Calculated properties

According to r2SCAN+U, MgMnSiO4 in Pnma has a formation energy of -2.85 eV per atom.

According to r2SCAN+U, γ-MnO(OH) has a formation energy of -1.67 eV per atom. Measurements on MnO(OH) (P21/c) find a formation enthalpy of -1.5 eV/atom (monoclinic, 298 K).